DFT results

According to HISS, a sheet of AgC4N3 (Ima2) (2 layers) has an EA of 2.0 eV.

According to vdW-DF-cx, a Ru2PtCuAl2(110) slab (P4/mmm) (d_slab = 4.3 Å) has a calculated electronic band gap of 0.0 eV.

At the hybrid DFT (HSE06) level, La8AsP3Se4 (C2) shows a calculated electronic band gap of 0.0 eV.

According to r2SCAN+D3(BJ), yttrium replacing gold (YAu) in AuIn2 (Fm-3m) (sublattice concentration 1/8) (remark: doubtful) has a density of states N(E) averaged over approximately E_F ± 0.4 eV of 0.335 states/eV per atom.

According to hybrid DFT (HSE06), a CaSc2In3(110) slab (P4/mmm) (d_slab = 10.1 Å) (remark: doubtful) has a density of states N(E) averaged over approximately E_F ± 0.2 eV of 0.445 states/eV per atom.

According to DFT (r2SCAN), BaLaTi2O6 (P4/mmm) has an atomic volume of 12 Å3/atom.

According to rev-vdW-DF2, a neutral Ta vacancy in BaCaTa2O6 (P4/mmm) (40-atom cell) has a density of states N(E) averaged over approximately E_F ± 0.4 eV of 0.138 states/eV per atom.

According to SCAN+rVV10, a beta-Be3N2(10-10) slab (d_slab = 4.9 Å) has an EA of 2.1 eV.